Calculated properties

| formula | method | remark | result |
|---|---|---|---|
| largely disordered La$_3$Ru–a-HfO$_2$ interface, interfacial oxygen 4.5 nm⁻² | r²SCAN | a learned potential made the glass; this method failed its lab check | effective work function 3.242 eV |
| Re(0001) on PdCoO2(01−12) (delafossite structure) | r²SCAN+rVV10 | this method failed its lab check | work of separation 2.84 J/m²; work of adhesion (at most twice the metal's surface energy) 2.84 J/m²; contact angle 97 degrees |
| LuVO$_4$(110) grown on CaSc$_2$O$_4$(001) | r²SCAN+rVV10 with HSE06 band edges | - | valence offset (film less substrate) -0.60 eV; conduction offset (film less substrate) -1.37 eV |
| interface of NaNb$_{0.25}$Sb$_{0.75}$O$_3$ with K$_{0.5}$Na$_{0.5}$Nb$_{0.5}$Sb$_{0.5}$O$_3$, strained to SrTiO$_3$ (001) | a dielectric-dependent hybrid + SOC | this method failed a lab check: barrier for electrons | electron barrier from the first layer into the second 0.746 eV |
| Cs$_2$P$_3$(111) grown on GeS(100) | r²SCAN+rVV10 with HSE06 band edges | - | valence offset (film less substrate) 0.86 eV; conduction offset (film less substrate) 0.56 eV |
| I4/mcm TiSb2(110) on P-421m BaS3(001) | r²SCAN+rVV10 | - | shortest distance across 2.30 Å; interface dipole -0.36 eV |
| YZn$_{12}$/6H-SiC(000$\bar{1}$) | r²SCAN with HSE06 band edges | this method failed its lab check | electron barrier 2.51 eV; hole barrier 0.40 eV |
| interface of Si$_{0.09375}$Ge$_{0.90625}$ with AlAs, strained to Ge (110) | HSE06 + SOC | - | hole barrier from the first layer into the second 1.215 eV; calculated first layer's gap 0.749 eV; calculated second layer's gap 1.967 eV |
| Te(10$\bar{1}$0) covered by InSe(0001) [P6$_3$/mmc] | r²SCAN+rVV10 | - | work of separation 0.23 J/m²; shortest distance across 3.49 Å; interface dipole 0.03 eV |
| Pt$_5$Ga$_3$/AlGaN$_2$(0001) | r²SCAN | - | interface energy 1.34 J/m² |
| crystalline Ta$_3$Ru–a-HfO$_2$ interface, interfacial oxygen 4.5 nm⁻² | r²SCAN | a learned potential made the glass; this method failed its lab check | effective work function 4.058 eV |
| SiO$_2$(001) [P4$_1$2$_1$2] covered by CsAuCl$_3$(001) | r²SCAN+rVV10 | - | shortest distance across 2.01 Å |
| crystalline Ta3Nb on amorphous HfO2 with 2 O/nm² between them | r²SCAN | a learned potential made the glass | work function of the parted electrode 4.695 eV; unrelaxed work of separation 2.877 J/m² |
| Zn$_2$SnO$_4$(010) [spinel (110)] covered by WC(10$\bar{1}$0) | r²SCAN+rVV10 | this method failed a lab check: work of separation | work of separation 2.32 J/m² |
| monolayer WS$_2$ channel with an a-Hf$_{0.6}$Ga$_{0.4}$O$_{1.8}$ dielectric | r²SCAN | a learned potential made the glass; this method failed its lab check | insulator density 7.427 g/cm³; insulator's optical permittivity 3.789 |
| Sc$_2$Si$_2$O$_7$(010) covered by BaPd(010) | r²SCAN+rVV10 | - | shortest distance across 2.61 Å; interface dipole -0.29 eV |